| formula | case | theory | remark | reaction energy (from the separated reactants to the adsorbed products) [eV] |
|---|---|---|---|---|
| non-crystalline HfO₂ with 6.7 surface OH groups per square nanometer | reaction OctSH → C8H17S* + H* (by S-H scission; OctSH = 1-octanethiol), 2.39 nm² cell | r2SCAN+rVV10 | not checked against measurements; one patch of a glass that a learned potential made; the product is barely a minimum | -1.16 |